Cr1 O8 S1 Se1 [Cm, no. 8]
functional: r2SCAN+D3(BJ)
energy of formation: -1.2 eV per atom

Ag12AuIn3 [P4/mmm]
functional: SOGGA
energy of formation: -0.1 eV per atom

Au1 Co2 Sn2 [Pmma, no. 51]
functional: DFT (PBEsol)
energy of formation: -0.1 eV per atom

Au3 C6 Ir1 K1 N6 [P312, no. 149]
functional: DFT (PBEsol)
energy of formation: 0.3 eV per atom